Simulation summary

1. La3ThN4 (Cmmm): DFT-r2SCAN 450 nm reflectance 20 %, 550 nm reflectance 20 %, 633 nm reflectance 17 %, 650 nm reflectance 16 %
2. Ag3HfS4 (P-43m): r2SCAN+rVV10 450 nm reflectance 17 %, 550 nm reflectance 14 %, 633 nm reflectance 9 %, 650 nm reflectance 9 %
3. orthorhombic rhodium silicide Rh3Si (Pnma): DFT-r2SCAN 450 nm reflectance 60 %, 550 nm reflectance 60 %, 633 nm reflectance 62 %, 650 nm reflectance 62 %
4. Zr3Ag5 (P4/mmm): DFT-r2SCAN 450 nm reflectance 60 %, 550 nm reflectance 67 %, 633 nm reflectance 71 %, 650 nm reflectance 70 %
5. rhombohedral La2TaIr3 intermetallic (R-3m): DFT-r2SCAN 450 nm reflectance 52 %, 550 nm reflectance 53 %, 633 nm reflectance 52 %, 650 nm reflectance 52 %
6. tetragonal ScZr3Pd12 intermetallic (P4/mmm): DFT-r2SCAN 450 nm reflectance 68 %, 550 nm reflectance 64 %, 633 nm reflectance 61 %, 650 nm reflectance 60 %
7. tetragonal iron germanide Fe4Ge (I4/m): DFT-r2SCAN 450 nm reflectance 50 %, 550 nm reflectance 53 %, 633 nm reflectance 53 %, 650 nm reflectance 54 %
8. monoclinic AuZnGa2 intermetallic (P21/m): DFT-r2SCAN 450 nm reflectance 75 %, 550 nm reflectance 71 %, 633 nm reflectance 69 %, 650 nm reflectance 70 %
9. hexagonal Co2As (dicobalt arsenide) (P-62m): DFT-r2SCAN 450 nm reflectance 52 %, 550 nm reflectance 54 %, 633 nm reflectance 54 %, 650 nm reflectance 54 %
10. Mg2Rh3Sb (P-3m1): DFT-r2SCAN 450 nm reflectance 47 %, 550 nm reflectance 50 %, 633 nm reflectance 50 %, 650 nm reflectance 50 %
11. tetragonal TiZnGa2 intermetallic (P4/mmm): DFT-r2SCAN 450 nm reflectance 54 %, 550 nm reflectance 53 %, 633 nm reflectance 50 %, 650 nm reflectance 50 %
12. stannite Cu2HgSnSe4 (I-42m): DFT-r2SCAN 450 nm reflectance 25 %, 550 nm reflectance 28 %, 633 nm reflectance 29 %, 650 nm reflectance 29 %
13. cubic La4Rh7Bi6 intermetallic (Im-3m): DFT-r2SCAN 450 nm reflectance 45 %, 550 nm reflectance 43 %, 633 nm reflectance 47 %, 650 nm reflectance 48 %
14. hexagonal Tm5Pt3 intermetallic (P63/mcm): DFT-r2SCAN 450 nm reflectance 55 %, 550 nm reflectance 57 %, 633 nm reflectance 58 %, 650 nm reflectance 59 %
15. monoclinic TiCu8Zn2 intermetallic (C2/m): DFT-r2SCAN 450 nm reflectance 68 %, 550 nm reflectance 68 %, 633 nm reflectance 67 %, 650 nm reflectance 67 %
16. tetragonal magnesium ruthenium germanide Mg2Ru2Ge (P4/mbm): DFT-r2SCAN 450 nm reflectance 39 %, 550 nm reflectance 54 %, 633 nm reflectance 57 %, 650 nm reflectance 57 %
17. tetragonal Ca2RhPt3Sn4 intermetallic (P-4m2): DFT-r2SCAN 450 nm reflectance 43 %, 550 nm reflectance 61 %, 633 nm reflectance 66 %, 650 nm reflectance 66 %
18. tetragonal ordered Mg0.5Zn0.5Ni (I4/mmm): DFT-r2SCAN 450 nm reflectance 39 %, 550 nm reflectance 56 %, 633 nm reflectance 62 %, 650 nm reflectance 63 %
19. tetragonal CrCoRu2 intermetallic (P4/mmm): DFT-r2SCAN 450 nm reflectance 66 %, 550 nm reflectance 66 %, 633 nm reflectance 65 %, 650 nm reflectance 65 %
20. tetragonal strontium tin nitride Sr3Sn2N2 (I4/mmm): DFT-r2SCAN 450 nm reflectance 36 %, 550 nm reflectance 30 %, 633 nm reflectance 31 %, 650 nm reflectance 34 %
21. tetragonal Pt2AgGa2 intermetallic (P4/mbm): DFT-r2SCAN 450 nm reflectance 47 %, 550 nm reflectance 52 %, 633 nm reflectance 56 %, 650 nm reflectance 56 %
22. tetragonal Ca2IrPd3Ga4 intermetallic (P-4m2): DFT-r2SCAN 450 nm reflectance 59 %, 550 nm reflectance 68 %, 633 nm reflectance 67 %, 650 nm reflectance 68 %
23. orthorhombic La3Ag9Ga2 intermetallic (Immm): DFT-r2SCAN 450 nm reflectance 58 %, 550 nm reflectance 64 %, 633 nm reflectance 67 %, 650 nm reflectance 67 %
24. hexagonal Hf6In2Al intermetallic (P-62m): DFT-r2SCAN 450 nm reflectance 37 %, 550 nm reflectance 53 %, 633 nm reflectance 55 %, 650 nm reflectance 57 %
25. monoclinic Pt3InGa2 intermetallic (P21/m): DFT-r2SCAN 450 nm reflectance 49 %, 550 nm reflectance 53 %, 633 nm reflectance 54 %, 650 nm reflectance 55 %
26. orthorhombic Y2Pd3Pt3 intermetallic (Pmmm): DFT-r2SCAN 450 nm reflectance 58 %, 550 nm reflectance 57 %, 633 nm reflectance 50 %, 650 nm reflectance 48 %
27. perovskite EuLiH3: DFT-r2SCAN 450 nm reflectance 14 %, 550 nm reflectance 17 %, 633 nm reflectance 18 %, 650 nm reflectance 18 %
28. cubic LaYRuPd intermetallic (F-43m): DFT-r2SCAN 450 nm reflectance 48 %, 550 nm reflectance 52 %, 633 nm reflectance 56 %, 650 nm reflectance 57 %
29. rhombohedral nickel gold tin antimonide Ni2AuSn2Sb2 (R-3m): DFT-r2SCAN 450 nm reflectance 61 %, 550 nm reflectance 63 %, 633 nm reflectance 64 %, 650 nm reflectance 64 %
30. Nb6WMo (Amm2): DFT-r2SCAN 450 nm reflectance 58 %, 550 nm reflectance 57 %, 633 nm reflectance 58 %, 650 nm reflectance 59 %
31. orthorhombic Ba2Pt5Au5 intermetallic (Pmmm): DFT-r2SCAN 450 nm reflectance 52 %, 550 nm reflectance 55 %, 633 nm reflectance 57 %, 650 nm reflectance 57 %
32. La2Pt3AuGe4 (P-4m2): DFT-r2SCAN 450 nm reflectance 46 %, 550 nm reflectance 45 %, 633 nm reflectance 49 %, 650 nm reflectance 49 %